First-principles data

GaN, defect pair of B incorporated on the Ga sublattice and a N interstitial, charge +2, spin 1/2, about Cs symmetry, nucleus: Ga with 4 N at 1.91 to 2.00 Å, 2.78 Å from the atom with the most spin, mean of 4 alike by HSE06 (remark: the isotropic part lacks core polarization) → gallium-69 contact hyperfine constant 92.8 MHz, axial hyperfine coupling constant b of ⁶⁹Ga (with A∥ = a + 2b) 12.1 MHz
InGaZnO₄ (#10), defect pair of W incorporated on the In sublattice and the Zn vacancy, Ga and Zn ordered in rows, charge +2, spin 1/2, on the In site with 6 O at a mean 2.19 Å, about C1 symmetry, nucleus: Ga with 5 O at 1.87 to 2.18 Å, 1.87 Å from the atom with the most spin by PBEsol on HSE06 geometries (remark: not fully relaxed; the isotropic part lacks core polarization) → gallium-69 contact hyperfine constant -90.0 MHz, axial hyperfine coupling constant b of ⁶⁹Ga (with A∥ = a + 2b) -0.47 MHz
β-Ga₂O₃ (#12), defect pair of C incorporated on the O sublattice and N incorporated on the O sublattice, charge 0, spin 1/2, on the O site with 3 Ga at a mean 1.87 Å and the O site with 3 Ga at a mean 1.87 Å, about Cs symmetry, nucleus: Ga with 5 O at 1.95 to 2.21 Å and 1 C at 2.01 Å, 2.01 Å from the atom with the most spin by r2SCAN on HSE06 geometries (remark: this charge is never the stable one; the isotropic part lacks core polarization; in a test radical the isotropic part was over 25% off the all-electron value) → gallium-69 contact hyperfine constant -134 MHz, axial hyperfine coupling constant b of ⁶⁹Ga (with A∥ = a + 2b) 1.93 MHz